DFT results

- Mg₂FeWO₆ (P2₁/c, No. 14): r²SCAN+U elastic stiffness constant C44 75.0 GPa, elastic stiffness constant C55 83.4 GPa, elastic stiffness constant C66 64.8 GPa, elastic stiffness constant C15 7.7 GPa, elastic stiffness constant C25 7.1 GPa, elastic stiffness constant C35 -4.6 GPa
- C₆H₆N₄O₄ (Cc, No. 9): r²SCAN+rVV10 mean atoms-in-molecules (AIM) basin volume for C 9.2 Å³, mean atoms-in-molecules (AIM) basin volume for H 3.9 Å³, mean atoms-in-molecules (AIM) basin volume for O 14.8 Å³, mean atoms-in-molecules (AIM) basin volume for N 9.8 Å³